Calculated properties

* Ca2OTe (I-42d): SevenNet-l3i5 (machine-learned potential) (remark: without LO-TO splitting) top optical phonon 401 cm⁻¹
* CoNiGeSi3 (R3m): r2SCAN lowest optical phonon at the zone centre (negative if imaginary) 103.8 cm⁻¹